Computed values

crystal, symmetry, system, method, remark, result
zinc-blende SiGe, F-43m, "interstitial Cu, an ordered alloy, charge 0, spin 1/2, about Td symmetry, nucleus: Cu with 4 Si at 2.45 Å and 6 Ge at 2.80 to 2.81 Å, part of the defect and with the most spin", r²SCAN on HSE06 geometries, transition-metal guests' couplings missed their lab check; probably depends on the cell's size, isotropic hyperfine coupling constant a_iso for ⁶³Cu 1800 MHz; axial hyperfine parameter b of copper-63 (A∥ = a_iso + 2b) 0.00 MHz
gas-phase dissociative electron attachment e⁻ + AlMe2(NHtBu) → AlMe(NHtBu) + CH3⁻, -, -, PBE0-D3(BJ)//ωB97X-D3(BJ), not checked against measurements, 0 K thermochemical limit for the reaction 3.46 eV
amorphous InGaZnO4 of low density (4.75 g/cm³), -, "O atom (bonded to 2 Ga and 1 Zn; 3.00 Å from the defect) at an O vacancy holding two H (charge +2; as one H on metal and a hydroxyl; the missing O was bonded to 1 In, 1 Ga and 1 Zn; nearest metals Ga at 1.8 Å, In at 2.1 Å, Zn at 2.6 Å, Ga at 3.1 Å and Zn at 3.8 Å)", LAK on r²SCAN geometries, such values missed their lab check; a learned potential made the glass, ¹⁷O C_Q 5.13 MHz
MgO, #225, Fe_Mg, r²SCAN, -, "d_min(Fe–O), q = +3 1.90 angstrom; off-center distance of the Fe dopant, charge state +3 0.00 angstrom; d_min(Fe–O), q = 0 2.11 angstrom; off-center distance of the Fe dopant, charge state 0 0.00 angstrom; d_min(Fe–O), q = -1 2.20 angstrom; off-center distance of the Fe dopant, charge state -1 0.00 angstrom"
clean (001)-oriented slab of monoclinic HfO₂, -, "etch step ClF3(g) → ClF (near the surface, with no covalent bond to it) + F (on 1 Hf and 1 O) + F (on 2 Hf) (ClF3 breaking its Cl-F bond), 1.06 nm² cell", r²SCAN+rVV10, "not checked against measurements; no saddle was found; the surface is metastable, as it has a lower form", ΔE‡ relative to the initial state 0.00 eV
"dried a-SiO₂ with strained, exposed Si atoms and 1.4 free OH groups per nm²", -, "C atom (in C6H15O3Si; bonded to 3 H and C; one of 3 alike) of reacted Si(OEt)4 (split into C6H15O3Si (on O) and C2H5O (on Si)), coverage 0.69 per nm²", HSE06 ΔSCF on r²SCAN+rVV10 geometries, "its lab check passed, but had no case like this; one small patch, and a learned potential made the glass; the surface is metastable, as it has a lower form; other products may be lower", carbon 1s ionisation energy referred to the adsorbate-free surface's vacuum level after calibration against a single measured line 290.68 eV
CH₂C* + O* → CHC* + OH* step on the (110) surface of Mo, -, -, optB88-vdW//rev-vdW-DF2, not checked against measurements, reaction energy at infinite separation of the adsorbed species 0.22 eV
wurtzite GaN, P63mc, "vacancy of Ga next to interstitial H, charge -1, spin 1/2, about C1 symmetry, nucleus: H with 1 N at 1.03 Å, part of the defect, 2.76 Å from the atom with the most spin", PBEsol on HSE06 geometries, -, ¹H isotropic hyperfine coupling constant -0.08 MHz; axial component b of the ¹H hyperfine tensor (with A∥ = a + 2b) 2.27 MHz; net spin within the atom's Voronoi cell 0.004 electrons
amorphous In-Ga-Zn oxide (In:Ga:Zn = 1:2:1), -, "Zn atom (neighbours O at 1.94, 1.97, 2.01 and 2.05 Å; nearest metal In at 2.96 Å; 4.77 Å from the defect) at an O vacancy (charge +1; the missing O was bonded to 1 In, 1 Ga and 1 Zn; nearest metals Ga at 2.0 Å, Zn at 2.0 Å, In at 2.9 Å, Ga at 3.1 Å and Ga at 3.2 Å)", HSE06 on r²SCAN geometries, not checked against measurements; a learned potential made the glass; the isotropic part lacks core polarization; this form is never the stable one in HSE06, isotropic value of the ⁶⁷Zn hyperfine A tensor 10.9 MHz; smallest-magnitude ⁶⁷Zn A-tensor principal component 10.3 MHz; principal ⁶⁷Zn HFCC (middle in magnitude) 10.6 MHz; ⁶⁷Zn HFC tensor principal value of greatest magnitude 12.0 MHz
"Ba-doped, O-deficient tetragonal Hf₀.₅Zr₀.₅O₂ (P42/nmc) with Ba on 3.12% of cation sites and compensating vacancies on 1.56% of O sites", -, "clamped to the polar phase's (001) plane at +3% biaxial strain, in its own lowest orientation, one quasi-random Zr16Hf15BaO63 cell", DFT-LDA, "not checked against measurements; the tetragonal cell is distorted, and is tetragonal only on average", mean optical dielectric constant 5.20
"ZrCp(NMe2)3 adsorbed on bare NiSi(010), in the setting Pnma, whose b is the shortest axis", -, "coverage 0.44 per nm², intact", r²SCAN+rVV10, "the thin slab distorts; the surface is metastable, as it has a lower form", E_def(surface) 0.56 eV; adsorbate deformation energy 1.22 eV; adsorbate-surface interaction energy relative to the deformed fragments -4.42 eV; nonlocal dispersion component of E_ads -1.12 eV
"In-Ga-Zn oxide (amorphous, 1:3:6 metal atomic ratio)", -, "Ga atom (neighbours O at 1.86, 1.88, 1.92, 1.95 and 2.07 Å; nearest metal Zn at 2.79 Å; 4.07 Å from the defect) at an O vacancy (charge +1; the missing O was bonded to 2 Ga and 1 Zn; nearest metals Ga at 1.6 Å, Ga at 1.8 Å, Zn at 2.5 Å, Ga at 3.4 Å and Zn at 3.5 Å)", LAK on r²SCAN geometries, not checked against measurements; a learned potential made the glass; the isotropic part lacks core polarization; this form is never the stable one in HSE06, ⁶⁹Ga isotropic hyperfine coupling constant -22.1 MHz; principal ⁶⁹Ga hyperfine coupling constant of smallest magnitude -21.6 MHz; intermediate-magnitude ⁶⁹Ga A-tensor principal component -22.1 MHz; largest-magnitude principal value of the ⁶⁹Ga hyperfine tensor -22.5 MHz
dissociation of adsorbed cyclo[C(CH₃)(SiH₂)CHCHCHCH] into adsorbed MeCp and SiH₂ on the Si-terminated (011) surface of PtSi (lattice parameters b < a < c), -, -, r²SCAN+rVV10//rev-vdW-DF2, not checked against measurements, reaction energy at infinite separation of the adsorbed species 0.25 eV
clean TiN(100) surface, -, "ordered monolayer of the thiol C2H6S (R-SH → RS* + ½ H2, R = ethyl)", optB88-vdW on rev-vdW-DF2 geometries, "not checked against measurements; a small difference, which magnifies errors", ΔE_rxn per additional molecule for a coverage change from 3.20 to 3.74 nm⁻² (exothermic if negative) -1.3 eV; ΔE_rxn per additional molecule for a coverage change from 3.74 to 4.48 nm⁻² (exothermic if negative) -1.5 eV
the reaction Si(CH3)2* → SiCH3* + CH3* on W(110), -, -, RPBE//rev-vdW-DF2, not checked against measurements, reaction energy at infinite separation of the adsorbed species -0.95 eV
gaseous Fe(dmbd), -, "name: (2,3-dimethylbutadiene)iron", ωB97M-V//ωB97X-D3(BJ), spin-contaminated, energy of the relaxed cation relative to the cation at the neutral geometry -0.48 eV
C, Fd-3m, Sc on C's site, DD-RSH-CAM, -, "d_min(Sc–C), q = -1 1.86 angstrom; off-center distance of the Sc dopant, charge state -1 0.10 angstrom"
gaseous ZrCl4(NH3)⁺, -, "doublet, cation of: amminetetrachlorozirconium", ωB97X-D3(BJ), -, highest Cl Hirshfeld spin population 0.52; Hirshfeld spin population on the NH3 ligand 0.00
OH-terminated amorphous Ta₂O₅ (4.7 OH nm⁻²), -, "reaction MoCl5 → MoCl4* + Cl* at a full inhibitor layer of butylphosphonic acid (bound by BuPO3H2 + OH* → PC4H10O3* + H2O; 4.7 per nm²), 1.27 nm² cell, gas at 10 Pa", transition-state theory on optB88-vdW//r²SCAN+rVV10, "not checked against measurements; from a constrained structure, not a true saddle; one patch of a glass that a learned potential made; the slab has a lower form; with estimated vibrations", base-10 logarithm of the unimolecular rate constant from the adsorbed state in s⁻¹ at 400 °C -29.2
"In-Ga-Zn oxide (amorphous, 1:1:2 metal atomic ratio)", -, "Ga atom (neighbours O at 1.81, 1.84 and 1.85 Å; H at 1.66 Å; nearest metal Zn at 2.98 Å; 1.66 Å from the defect) at an O vacancy holding one H (charge +1; as H on metal; the missing O was bonded to 1 Ga and 2 Zn; nearest metals Ga at 1.8 Å, Zn at 2.0 Å, Zn at 2.5 Å, Zn at 3.5 Å and Zn at 3.7 Å)", HSE06 on r²SCAN geometries, such values missed their lab check; a learned potential made the glass, ⁷¹Ga quadrupolar coupling constant C_Q -12.8 MHz; EFG asymmetry parameter η 0.62
CH₂CHCHO adsorbed on the Rh (111) facet, -, -, detailed balance with unit sticking on RPBE//rev-vdW-DF2, the same calculation in rev-vdW-DF2 missed its lab check on binding energies, log10(kd/s⁻¹) for desorption at 200 °C 11.1; log10(kd/s⁻¹) for desorption at 300 °C 12.4; log10(kd/s⁻¹) for desorption at 400 °C 13.3
Al₃Ni, #62, "Ni_Al, the 8d Al site", LAK + defect scattering theory, not checked against measurements, direction-averaged residual resistivity per atomic percent in the dilute limit 24.4 μΩ cm per at.%
gas-phase electron-impact dissociative ionization e + IrF(CO)₃ → IrF(CO)₂⁺ + CO + 2e, -, -, r²SCAN-D4//ωB97X-D3(BJ), not checked against measurements, 0 K thermochemical limit for the reaction 11.20 eV
lone Ti ad-atom on Cu(110), -, -, r²SCAN+rVV10, "this method missed its lab check on metal adatoms; the adatom is metastable, as it's lower once it enters or rearranges the surface", "E_ads (vs. isolated atom, negative = bound) -3.981 eV"